Formula & Space group & Case & Functional & Sharvin conductance per unit area through the (001) plane [×10¹⁵ S/m²] & Sharvin conductance per unit area through the (100) plane [×10¹⁵ S/m²] & Sharvin conductance per unit area through the (110) plane [×10¹⁵ S/m²] & Sharvin conductance per unit area through the (101) plane [×10¹⁵ S/m²] & Sharvin conductance per unit area through the (111) plane [×10¹⁵ S/m²] \\
\hline
Na2Au & I4/mcm & r2SCAN structure & HSE06 & 0.669 & 0.372 & 0.330 & 0.586 & 0.542 \\